Computed values

a polar Pca2_1 Hf0.5Zr0.5O2(001) slab between the N faces of two TiN(111) electrodes shorted together (8 cation planes thick, ordered alloy, rock-salt TiN strained to fit the film, abrupt single-domain model, polarization counted from cubic fluorite, with 1 O removed for each outermost cation at its top interface, polarized toward the top interface) was studied in r2SCAN+rVV10 (remark: not checked against measurements; an electrode reconstructed; an electrode reconstructed in the reference capacitor), where its change in electron barrier height at the top interface relative to the stoichiometric interface equals -3.70 eV.

a ferroelectric Pca2_1 HfO2(001) film sandwiched between W(110) electrodes under short-circuit conditions (8 cation planes thick, bcc W strained to fit the film, abrupt single-domain model, polarization counted from cubic fluorite, with 1/2 O added and 1/2 H added for each outermost cation at its top interface, polarized toward the top interface) was studied in RPBE on r2SCAN+rVV10 geometries (remark: not checked against measurements), where its change in electron barrier height at the top interface relative to the stoichiometric interface equals -0.26 eV.

a ferroelectric Pca2_1 Hf0.5Zr0.5O2(001) film sandwiched between Mo(110) electrodes under short-circuit conditions (8 cation planes thick, ordered alloy, bcc Mo strained to fit the film, abrupt single-domain model, polarization counted from cubic fluorite, with Mg in place of all the outermost cations and 1 O removed for each outermost cation at its top interface, polarized away from the top interface) was studied in LDA on r2SCAN+rVV10 geometries (remark: not checked against measurements; the film became distorted at an interface), where its change in electron barrier height at the top interface relative to the stoichiometric interface equals 0.87 eV.

Within RPBE on r2SCAN+rVV10 geometries, a shorted capacitor of polar (Pca21) Hf0.5Zr0.5O2 (111) between Ir(111) electrodes (6 cation planes thick, ordered alloy, fcc Ir strained to fit the film, abrupt single-domain model, polarization counted from cubic fluorite, with 1/2 H added for each outermost cation at its top interface, polarized away from the top interface) (remark: not checked against measurements) is found to have a change in electron barrier height at the top interface relative to the stoichiometric interface of 0.06 eV.